Calculated properties

Zr7Cu2Te2 in C2/m, no spin
functional: DFT (r2SCAN)
heat of formation: -0.4 eV atom⁻¹